DFT results

Q: What does r2SCAN-D4//ωB97X-D3(BJ) give for the H-loss channel forming SH⁻ in DEA to gaseous H$_2$S (remark: not checked against measurements)?
A: The thermochemical threshold energy at 0 K is 1.56 eV.

Q: What does r2SCAN-D4//ωB97X-D3(BJ) give for the gas-phase ion-pair formation e⁻ + AlBr3(py) → AlBr3⁻ + pyridine⁺ + e⁻ (py: pyridine) (remark: not checked against measurements)?
A: The thermochemical threshold energy at 0 K is 8.88 eV.

Q: What does r2SCAN-D4//ωB97X-D3(BJ) give for the gas-phase dissociative ionization e⁻ + toluene → C7H7 (SMILES Cc1[c]cccc1) + H⁺ + 2 e⁻?
A: The thermochemical threshold energy at 0 K is 18.16 eV.

Q: What does PBE0-D3(BJ)//ωB97X-D3(BJ) give for the gas-phase dissociative electron attachment e⁻ + GeH3(vinyl) → GeH2(vinyl)⁻ + H (remark: not checked against measurements)?
A: The thermochemical threshold energy at 0 K is 1.86 eV.